First-principles data

| formula | space group | case | functional | volume [Å³/atom] |
|---|---|---|---|---|
| Ga3AlPAs3 | #25 | +1.5% (001) biaxial strain | GFN1-xTB (tight binding) | 23.4 |